formula, symmetry, functional, result, observed
Zr8ON7, Fm-3m, r2SCAN meta-GGA, density 7.25 g/cm³; energy relative to the most stable decomposition products 44 meV atom⁻¹; E_coh 7.15 eV per atom; total density of states (TDOS) at EF 0.31 per eV per atom, -
Lu3SbTe2, P-3m1, vdW-DF-cx, density 9.28 g/cm³; energy relative to the most stable decomposition products 7 meV atom⁻¹; total density of states (TDOS) at EF 0.42 per eV per atom, -
antifluorite magnesium germanide, Fm-3m, r2SCAN meta-GGA, density 3.12 g/cm³; energy relative to the most stable decomposition products -101 meV atom⁻¹; E_coh 2.79 eV per atom, density 3.09 g/cm³ (cubic)
Y3Au3Bi4, P3m1, r2SCAN+rVV10, density 9.77 g/cm³; energy relative to the most stable decomposition products 128 meV atom⁻¹; E_coh 4.10 eV per atom; total density of states (TDOS) at EF 0.24 per eV per atom, -
magnesium boron nitride, P4/mmm, r2SCAN meta-GGA, density 2.80 g/cm³; energy relative to the most stable decomposition products 65 meV atom⁻¹; E_coh 4.66 eV per atom, "Mg3BN3 (tetragonal, high-pressure phase): density 2.75 g/cm³"
Ag2AuGe2Si3P6, I-42m, r2SCAN meta-GGA, density 5.19 g/cm³; energy relative to the most stable decomposition products 6 meV atom⁻¹; E_coh 3.82 eV per atom, -
Y2Zr3Ru2, C2/c, r2SCAN meta-GGA, density 6.69 g/cm³; energy relative to the most stable decomposition products 126 meV atom⁻¹; E_coh 5.70 eV per atom; total density of states (TDOS) at EF 1.06 per eV per atom, -
LaThSbS, R3m, r2SCAN meta-GGA, density 7.55 g/cm³; energy relative to the most stable decomposition products 50 meV atom⁻¹; E_coh 5.57 eV per atom; total density of states (TDOS) at EF 0.30 per eV per atom, -
PtInSe3, P-3m1, rev-vdW-DF2, density 7.58 g/cm³; energy relative to the most stable decomposition products 48 meV atom⁻¹, -
Mn3Te, Cmcm, r2SCAN meta-GGA, density 6.64 g/cm³; energy relative to the most stable decomposition products 179 meV atom⁻¹; E_coh 3.11 eV per atom; total density of states (TDOS) at EF 0.39 per eV per atom, -
beryllium chloride, I4_1/acd, r2SCAN+rVV10, density 2.14 g/cm³; energy relative to the most stable decomposition products -1569 meV atom⁻¹; E_coh 3.88 eV per atom, "BeCl2 (phase not stated): density 1.89 g/cm³, cohesive energy 1058.1 kJ/mol, or 3.6555 eV per atom (298 K, standard enthalpy of atomisation)"
HgSn2Ge4SiAs2, I-4m2, r2SCAN meta-GGA, density 5.80 g/cm³; E_coh 3.26 eV per atom; total density of states (TDOS) at EF 0.045 per eV per atom, -
Pt2Al2GeO5(OH), P3m1, r2SCAN+D4, density 8.41 g/cm³; total density of states (TDOS) at EF 0.175 per eV per atom, -
Er15Ga2Si14, Pmma, r2SCAN+rVV10, density 7.91 g/cm³; energy relative to the most stable decomposition products 8 meV atom⁻¹; total density of states (TDOS) at EF 0.44 per eV per atom, -
TlLaW2O8, C2/c, r2SCAN+rVV10, density 8.18 g/cm³; energy relative to the most stable decomposition products -24 meV atom⁻¹; E_coh 6.46 eV per atom, -
Sc2SbSe, R-3m, r2SCAN meta-GGA, density 5.28 g/cm³; energy relative to the most stable decomposition products 38 meV atom⁻¹; E_coh 4.74 eV per atom; total density of states (TDOS) at EF 0.49 per eV per atom, -